First-principles data

compound & space group & system & method & remark & result \\
\hline
La3Mg3Pt2Cu & P-62m & - & PBEsol + SOC & - & (1/ρ)(dρ/dT) at room temperature 0.35 % per K; specific electrical resistance at 77 K 12 μΩ cm; 8 nm wire resistivity at room temperature along the best of three axes 44 μΩ cm; current-weighted electron mean free path at room temperature 3.6 nm; Drude relaxation time at room temperature 8.8 fs; electronic thermal conductivity κe at room temperature estimated using the Wiedemann-Franz law 12 W/(m K) \\
Ag3NbSe2S2 & Cmm2 & at T = 300 K & r2SCAN+rVV10 & - & cubic force at classical thermal amplitudes (% of harmonic) 21; four-phonon percentage of the total scattering rate of heat-carrying phonons 36; coherences' conductivity κC as a percentage of total lattice thermal conductivity 4 \\
CuPt-ordered InGaAs2 & R3m & - & r2SCAN + SOC & The undoped crystal's own electrons and holes change the coefficient by 10 μV/K or more up to 10¹⁸ per cm³ at 300 K, up to 10¹⁹ at 600 K and up to 10¹⁹ at 900 K, and the second set's often at heavier doping and lower temperature too. Those values, of which some even have their sign reversed, hang on the gap, and on giving electrons and holes the same relaxation time. r2SCAN usually makes a gap too narrow. HSE06 gives these bands a gap of 0.38 eV & ratio of a-axis electrical conductivity to relaxation time at room temperature without doping 0.13 ×10¹⁸ per Ω m s; ratio of a-axis electrical conductivity to relaxation time at 600 K without doping 0.72 ×10¹⁸ per Ω m s; ratio of a-axis electrical conductivity to relaxation time at 900 K without doping 1.7 ×10¹⁸ per Ω m s; undoped electrical conductivity over relaxation time along the c axis at room temperature 0.072 ×10¹⁸ per Ω m s; undoped electrical conductivity over relaxation time along the c axis at 600 K 0.41 ×10¹⁸ per Ω m s; undoped electrical conductivity over relaxation time along the c axis at 900 K 0.92 ×10¹⁸ per Ω m s \\
ZnBeSi2N4 & I-4 & at 300 K & DFT (r2SCAN) & - & κ_lat (a axis) 49 W/(m K); κL along b 49 W/(m K); lattice thermal conductivity along [001] 61 W/(m K) \\
MgNiF4 & I4_1md & - & r2SCAN+U & - & phonon cut-off frequency ν_max 583 cm-1; highest Γ-point LO phonon wavenumber 583 cm-1; DOS-weighted average phonon frequency ωav 308 cm-1; Debye temperature from the mean phonon frequency 592 K; maximum phonon gap 0 cm-1; zero-point energy 57.4 meV/atom \\
AlSiS3 & P-31m & at T = 600 K & r2SCAN+rVV10 & - & upper cut-off frequency enclosing 50% of the integrated spectral thermal conductivity κ(ω) for 100 nm grains 93 cm-1; upper cut-off frequency enclosing 90% of the integrated spectral thermal conductivity κ(ω) for 100 nm grains 192 cm-1 \\
filled skutterudite CeFe4P12 & - & - & DFT (r2SCAN) & - & single-axis rms displacement u_rms (Ce, 0 K) 0.035 Å; single-axis rms displacement u_rms (Fe, 0 K) 0.033 Å; single-axis rms displacement u_rms (P, 0 K) 0.042 Å \\
MgMnB2O5 & P-1 & - & r2SCAN+U & - & ΔEf -2.68 eV/atom \\
Li2SiF6 & P321 & at 300 K & DFT (r2SCAN) & - & median free path of the heat carriers 14 nm; median speed of heat-carrying phonons 3.0 km s⁻¹; τ_median of heat-conducting phonons 4.5 ps \\
Al4SbAs3 & P-43m & - & DFT (r2SCAN) & - & VBM shift per unit temperature at room temperature excluding lattice expansion 0.20 meV/K; zero-point renormalization of the valence band maximum at fixed lattice parameters 37 meV; VB edge energy shift ΔEv at room temperature excluding lattice expansion 78 meV \\
CaCu2SnS4 & I-42m & - & DFT (r2SCAN) & - & ε∞ 7.09; phonon contribution to the static permittivity 2.74; index of refraction (n) 2.66; birefringence 0.068; sub-gap reflectivity R 0.206; electronic polarizability αe 28.4 Å³ per formula unit \\
chalcopyrite magnesium silicon arsenide & I-42d & - & DFT (r2SCAN) & - & temperature coefficient of the conduction band edge at room temperature (fixed lattice) -0.14 meV/K; CBM ZPR (fixed lattice) -32 meV; conduction band edge shift at room temperature (fixed lattice) -59 meV \\
CuC2O2N2H10Cl2 & P-1 & - & r2SCAN+rVV10 & - & wavenumber shift per unit pressure of the highest-lying mode -3.4 cm-1/GPa; mode Grüneisen parameter of the highest-frequency phonon -0.02; lowest mode Grüneisen parameter γi, excluding modes below 50 cm-1 -0.04; K0 21 GPa \\
RbZn4P3 & P4/mmm & n-type conduction & HSE06 + SOC & - & thermoelectric power at room temperature and a carrier density of 1e+18 cm⁻³ -414 μV/K; thermoelectric power at room temperature and a carrier density of 1e+19 cm⁻³ -218 μV/K; thermoelectric power at room temperature and a carrier density of 1e+20 cm⁻³ -49 μV/K \\
ordered AgAlSe1.5S0.5 & C2 & - & DFT (r2SCAN) & signs depend on the cell's orientation & piezoelectric modulus d14 -1.3 pC/N; piezoelectric modulus d16 -6.6 pC/N; piezoelectric modulus d21 -5.3 pC/N; piezoelectric modulus d22 -2.6 pC/N; piezoelectric modulus d23 10.8 pC/N; piezoelectric modulus d25 7.9 pC/N \\
CsCl-type barium telluride & - & at T = 300 K & r2SCAN+rVV10 & - & cubic force at classical thermal amplitudes (% of harmonic) 20; four-phonon percentage of the total scattering rate of heat-carrying phonons 17; coherences' conductivity κC as a percentage of total lattice thermal conductivity 5 \\